First-principles data

Formula; Space group; Case; experiment; Theory; Remark; top zone-centre optical mode [1/cm]
AsBiGaIn; R3m; -; -; PBE; without LO-TO splitting; 218
Al3Ga3PSb5; P3m1; -; -; PET-MAD-S 1.6 (machine-learned potential); without LO-TO splitting; 375
fluorite-type cobalt disilicide; Fm-3m; -; -; PBE; without LO-TO splitting; 337
KO2Y; R-3m; -; -; PBEsol; without LO-TO splitting; 470
BaCaOS; R3m; -; -; PBE; without LO-TO splitting; 313
sphalerite-type cadmium(II) selenide; -; -1.5% axial strain in the [001] direction; unstrained CdSe (zincblende, F-43m): zone-centre TO phonon 169 cm⁻¹ (300 K); bond-order (force field); without LO-TO splitting; 229
C (carbon); Fd-3m; -; highest zone-centre phonon 1332 cm⁻¹ (diamond, single crystal, Raman); PBEsol; without LO-TO splitting; 1306
AgTi2; I4/mmm; -1.5% axial strain in the [110] direction; -; PET-OMat-S (machine-learned potential); without LO-TO splitting; 280
rutile TiO2; P42/mnm; -1% biaxial strain in the (001) plane; unstrained TiO2 (rutile, P42/mnm): highest zone-centre phonon 826 cm⁻¹ (single crystal, B2g mode); PBEsol; without LO-TO splitting; 813
Hf2SSe3; P3m1; -1.5% biaxial strain in the (0001) plane; -; MACE-MPA-0+D3(BJ) (machine-learned potential); without LO-TO splitting; 315
In2FeAlO6; C2/m; -; -; MACE-MPA-0 (machine-learned potential); without LO-TO splitting; 650
AlBiO3; R-3; -; -; PBE+D3(BJ); without LO-TO splitting; 706
marcasite FeTe2; Pnnm; -3% uniaxial strain along [010], other dimensions held; -; PET-OMat-S (machine-learned potential); without LO-TO splitting; 281
Bi2Cd; P6/mmm; -; -; PET-OMAD-S (machine-learned potential); without LO-TO splitting; 93
MgZnO2; P4/mmm; +3% biaxial strain in the (001) plane; -; rigid-ion Morse (force field); without LO-TO splitting; 663
Al5As2P2Sb; I-4m2; -; -; GFN1-xTB (tight binding); without LO-TO splitting; 409
CoLiSc2; Fm-3m; -; -; PBEsol; "doubtful: differences from other cells or methods may come from unequal k-meshes, smearings or other settings; without LO-TO splitting"; 419
ErO4Sb; I-4m2; -; -; PET-OMat-S (machine-learned potential); without LO-TO splitting; 665
Co3GeIrSi3; R3; at p = 2.5 GPa; -; PBEsol; without LO-TO splitting; 417
ordered Ta0.5Nb0.5O2; Pmmm; -; -; MACE-MPA-0 (machine-learned potential); without LO-TO splitting; 624
ordered AlP0.5As0.5; R3m; +1% biaxial strain in (0001), no Poisson relaxation; -; PBEsol; without LO-TO splitting; 409
1T-stannic selenide; P-3m1; -; -; MACE-MPA-0+D3(BJ) (machine-learned potential); without LO-TO splitting; 212
ordered W0.5Mo0.5S2; -; 2D slab, -1% equibiaxial in-plane strain; -; Stillinger-Weber (force field); without LO-TO splitting; 498
Cd2La; P6/mmm; -; -; PBEsol; without LO-TO splitting; 137